Calculated properties

Q: What does rev-vdW-DF2 give for a sheet of BiCrS2Br2 (Pmm2) (2 layers)?
A: The spin polarization around the Fermi energy is 99.98 % and the highest spin moment of any atom is 2.981 μB.

Task: estimate the vdW-DF2 result for the (11-20) Ti2PBr surface (P-6m2) (t_film = 5.1 Å).
Answer: computed band gap Eg 0.00 eV

Task: estimate the PBEsol result for neutral copper in an interstitial position (Cu_i) in ordered PbTe0.25Se0.75 (Pm-3m) (32-atom supercell, elemental reference states).
Answer: ΔEf 0.83 eV

Task: estimate the PBE result for the (11-20) surface of In2NP (P3m1) (7.8 Å film).
Answer: electron affinity χ 4.60 eV